{"formula": "F2/AlN(10-10), clean surface", "case": "coverage 1.08 per nm², reacted: split into 2 × F (on Al), 1 F-F bond opened", "xc": "r2SCAN+rVV10", "shortest bond length between an F atom of the adsorbate and an Al atom of the surface [angstrom]": 1.67}
{"formula": "F2 adsorbed on bare Al(111)", "case": "coverage 0.91 per nm², reacted: split into 2 × F (on Al), 1 F-F bond opened", "xc": "rev-vdW-DF2", "shortest bond length between an F atom of the adsorbate and an Al atom of the surface [angstrom]": 1.69}